Calculated properties

formula & symmetry & method & remark & result \\
\hline
K2NaHgF6 & P21/c, monoclinic & r2SCAN shifted to the HSE06 gap & - & theoretical onset energy in excess of the band gap E_g 0.02 eV; direct-transition absorption onset at α = 10 × 10⁴ cm⁻¹ 1.49 eV; direct-transition absorption coefficient α(589 nm) 0.00 per μm; ideal solar cell efficiency for a 0.5 μm thick absorber with direct absorption only 17.9 % \\
ZrTiPt2Sn2 & Pm, monoclinic & DFT-r2SCAN & - & avg. Bader charge (Zr) 1.75 e; avg. Bader charge (Ti) 1.55 e; avg. Bader charge (Pt) -1.91 e; avg. Bader charge (Sn) 0.26 e \\
Rb2AgAsS4 & P-1 & r2SCAN+rVV10 shifted to the HSE06 gap & - & n_∞ 2.12; high-frequency dielectric constant 4.50; index of refraction at 589 nm 2.24; birefringence in the long-wavelength limit 0.080; birefringence at a wavelength of 589 nm 0.114; direct-transition absorption onset at α = 1 × 10⁴ cm⁻¹ 2.83 eV \\
V2CoPd & P4/mmm & DFT-r2SCAN & - & DOS(E_F) 0.83 per eV per atom \\
Co3InGe2 & P6/mmm, hexagonal & DFT-r2SCAN & metallic, and in good metals electrons carry most of the heat & bulk modulus divided by modulus of rigidity 1.62; v_l 5.45 km/s; speed of sound (transverse waves) 3.17 km/s; average elastic wave velocity v_m 3.52 km/s; Debye temperature (Θ_D) 428 K; amorphous limit of the lattice thermal conductivity 1.1 W/mK \\
MnFeSiO4 & Pnma & DFT-HSE06 & - & size of the largest magnetic moment inside any manganese atomic sphere 4.26 μ_B; size of the largest magnetic moment inside any iron atomic sphere 3.47 μ_B \\
BaNiIrSi2 & I-4m2, tetragonal & DFT-r2SCAN & - & bulk resistivity times mean free path along the axis where the product is largest 59.8 ×10⁻¹⁶ Ω m² \\
C13H12ClNO2 & P-1, triclinic & r2SCAN+rVV10 & - & CBM effective mass 7.40 m0 \\
C2H4N4O & P21/c & r2SCAN+rVV10 & - & shortest H–N bond length 1.02 Å; shortest C–H bond length 1.10 Å; nearest-neighbour N–N distance 1.13 Å; shortest C–O bond length 1.24 Å \\
SrCu4F12 & Im-3 & DFT-r2SCAN & - & 400–700 nm absorption cross section per volume of a sphere in water in the small-particle limit 22 μm²/μm³; 700–1350 nm absorption cross section per volume of a sphere in water in the small-particle limit 21 μm²/μm³ \\
Y3PtAu2In3 & P-62m, hexagonal & DFT-r2SCAN & - & avg. Bader charge (Y) 1.74 e; avg. Bader charge (Pt) -1.66 e; avg. Bader charge (Au) -1.82 e; avg. Bader charge (In) 0.02 e \\
MgCuZn3 & Cmcm & DFT-r2SCAN & elastically unstable & elastic constant C11 143 GPa; elastic constant C12 66.8 GPa; elastic constant C13 46.7 GPa; elastic constant C22 146 GPa; elastic constant C23 55.2 GPa; elastic constant C33 123 GPa \\